Computed values

At the PBEsol on rescaled r2SCAN geometries level, ZrSi2 [Cmcm] (remark: not checked against measurements) shows a bulk ballistic conductance per unit area along [1-10] at 300 K of 0.242 ×10¹⁵ S/m².